Simulation summary

[HSE06 hybrid DFT] Hg1 Rb2 Se1 in Fm-3m, in the Cs2HgSe lattice: computed Eg = 2.45 eV
[r2SCAN+rVV10] ordered Ga0.875Al0.125S in P3m1, +0.5% [11-20] uniaxial strain: computed direct band gap = 2.166 eV
[r2SCAN meta-GGA] Ag1 H1 Rb2 Te1 in P4/mmm: theoretical density = 4.498 g/cc, average nearest-neighbor distance = 2.753 Å, average bond length from Ag to its 2 closest atoms = 1.890 Å
[r2SCAN meta-GGA] ordered CdAl0.75Ga0.25AsO in P1: CBM effective mass = 0.12 m_0
[rMS-RPBEl] Fe1 Mn1 Nb1 in Imma: mean density of states in a window of roughly ±0.2 eV centred on EF = 1.193 states/eV per atom
[r2SCAN meta-GGA] ordered CuS0.25Se0.25Te0.5 in P3m1, +2% isotropic strain within the (10-10) plane: length of lattice vector c = 13.71 Å, theoretical density = 5.936 g/cc, average nearest-neighbor distance = 2.376 Å, shortest center-to-vertex distance in the Se coordination polyhedron = 2.325 Å, distance from Se to its farthest first-shell neighbor = 2.398 Å, out-of-plane strain ε⊥ for the (10-10) orientation = -2.970 %
[r2SCAN meta-GGA] Ir1 Sn1 V1 in F-43m: V/N = 18.5 Å³/atom
[r2SCAN meta-GGA] MgYIr2Ga2 in P-3m1, -2% biaxial strain in the (0001) plane: lowest zone-center optical phonon frequency (negative if imaginary) = 72.54 cm^-1
[DFT (PBEsol)] TaMo in Fd-3m: E_form = -0.09 eV per atom
[DFT (PBEsol)] Cl6 Cs1 Na1 W1 in P312: lowest zone-center optical phonon frequency (negative if imaginary) = 12.09 cm^-1
[BEEF-vdW] As3 Ga5 N2 in R3m: V/N = 19.0 Å³/atom
[DFT (PBEsol)] Al3 Ba1 Si1 in I4mm: mean density of states in a window of roughly ±0.2 eV centred on EF = 0.372 states/eV per atom, arithmetic mean of the Voigt and Reuss shear moduli = 34.87 GPa, isotropic Young's modulus in the Voigt–Reuss–Hill (VRH) scheme = 87.54 GPa, C11 = 82.54 GPa, C12 = 38.11 GPa, C13 = 51.49 GPa